r²SCAN+rVV10 gives tetragonal Nd$_3$Zn$_2$Cl$_2$ (I4/mmm) a G of 25 GPa and a Young's modulus E of 67 GPa.

DFT (r2SCAN) gives the (20$\bar{1}$) surface of monoclinic Zn$_{19}$Hf$_{20}$N$_{40}$ (Cm) (remark: may be polar) a surface energy per unit area of 1.6 J/m².

DFT (r2SCAN) gives rhombohedral TiTa$_4$Re$_4$Os (R$\bar{3}$m) a heat of formation of -0.5 eV atom⁻¹.

hybrid DFT (HSE06) predicts that hexagonal MgBeC (P6$_3$/mmc) has a computed minimum direct energy gap of 2.52 eV.

hybrid DFT (HSE06) gives monoclinic AgCuSiS$_3$ (Cc) a computed minimum direct energy gap of 2.79 eV, a computed electronic band gap E$_g$ with SOC included of 2.52 eV, a density ρ of 4.17 g/cm^3 and an E$_{compound}$ − E$_{competing}$ phases of 9 meV atom⁻¹.

r²SCAN+U gives Rb2UBr6 (P21/c) a heat of formation of -1.9 eV atom⁻¹.

HSE06 with spin-orbit coupling predicts that tetragonal MgAl$_2$GeAs$_4$ (I$\bar{4}$2m) has a computed band-gap energy of 1.7 eV.

DFT (r2SCAN) predicts that Ag2Te3O8 (P212121) has an E$_{compound}$ − E$_{competing}$ phases of 46 meV atom⁻¹.

DFT (r2SCAN) predicts that the (0001) surface of Ti3Tl2B4 (R-3m) has a surface energy per unit area of 0.4 J/m².

DFT (r2SCAN) gives the (10$\bar{1}$0) surface of trigonal Cu$_2$Al$_2$Ge (P$\bar{3}$m1) an electron work function of 4.5 eV.

r²SCAN+U predicts that triclinic MgV$_2$Si$_4$O$_{10}$(OH)F (P1) has a density ρ of 3.10 g/cm^3 and an E$_{compound}$ − E$_{competing}$ phases of 8 meV atom⁻¹.

r²SCAN+U predicts that rhombohedral Mo$_5$O$_{12}$ (R$\bar{3}$c) has an average volume per atom of 19 A^3/atom.

DFT (r2SCAN) predicts that hexagonal HoCuIn (P$\bar{6}$2m) has a bulk modulus K of 86 GPa.

DFT (r2SCAN) predicts that LiSrYbAlSbSe2 (R-3m) has a density ρ of 5.20 g/cm^3, an E$_{compound}$ − E$_{competing}$ phases of 43 meV atom⁻¹ and a cohesive energy of 3.85 eV atom⁻¹.

TASK predicts that orthorhombic CaTaSbO$_6$ (Pna2$_1$) has a computed band-gap energy of 4.3 eV.

r²SCAN+rVV10 predicts that the (10-1) surface of Nb3SeS3 (P21/m) has a surface energy per unit area of 0.9 J/m².

r²SCAN+rVV10 gives tetragonal SrAgCuGeS$_4$ (I$\bar{4}$) a G of 22 GPa and a Young's modulus E of 59 GPa.

DFT (r2SCAN) predicts that CaCu3Al2Ta2O12 (Pn-3) has a density ρ of 6.96 g/cm^3 and a cohesive energy of 6.05 eV atom⁻¹.

hybrid DFT (HSE06) gives CoCu2SiS4 (I-42m) a computed minimum direct energy gap of 2.28 eV.

DFT (r2SCAN) predicts that hexagonal CoPt (P6$_3$/mmc) has a bulk modulus K of 230 GPa.

DFT (r2SCAN) predicts that trigonal Sc$_7$Zr$_{11}$HgB$_{34}$Bi (P3m1) has a flatness of the equilibrium crystal habit of 9.09 and a Wulff-averaged surface energy of 0.79 J/m².

DFT (r2SCAN) predicts that monoclinic Zr$_9$Ga$_2$C$_6$ (C2/m) has a bulk modulus K of 120 GPa.

phonons alone in r²SCAN, at 300 K predicts that gamma-MoC (P-6m2) has an electronic mean free path ℓ at T = 300 K calculated with r²SCAN of 22.5 nm.

r²SCAN+rVV10 predicts that the (111) surface of tetragonal Cs$_2$(N$_3$)I (I4/mmm) has a surface energy per unit area of 0.3 J/m².

DFT (r2SCAN) predicts that orthorhombic GdScAl$_2$O$_6$ (Pmc2$_1$) has a magnetization M of 0.0 Bohr magnetons per atom.

hybrid DFT (HSE06) gives orthorhombic Cs$_2$ZnHfS$_4$ (Fddd) a computed band-gap energy of 4.1 eV.

r²SCAN+rVV10 gives Ba2CaMoO6 (I4/m) a density ρ of 5.77 g/cm^3, an E$_{compound}$ − E$_{competing}$ phases of -51 meV atom⁻¹ and a cohesive energy of 5.99 eV atom⁻¹.

DFT (r2SCAN) predicts that monoclinic Sr$_3$LaAlNb$_4$SiO$_{14}$ (P2$_1$) has an average volume per atom of 13 A^3/atom.

DFT (r2SCAN) predicts that Mg4VO5 (R-3m) has a largest local moment of 2.09 Bohr magnetons, a magnetisation μ$_{0M}$ of 0.00 T and an energy by which FM order is favored over the best competing order of -368 meV per magnetic atom.

DFT (r2SCAN) predicts that the (10-1) surface plane of IrSr2SbO6 (P21/c) has a surface energy per unit area of 1.1 J/m².

r²SCANh predicts that triclinic Lu$_4$Ta$_{11}$ReO$_{36}$ (P1) has a computed band-gap energy of 1.5 eV.

r²SCAN+rVV10 gives rhombohedral W$_3$Te$_3$Se (R$\bar{3}$) a heat of formation of -0.1 eV atom⁻¹.